{"formula": "GeSi3O8", "sg": "Cmmm", "xc": "SevenNet-l3i5 (machine-learned potential)", "cell volume per atom [Å^3/atom]": 8.4}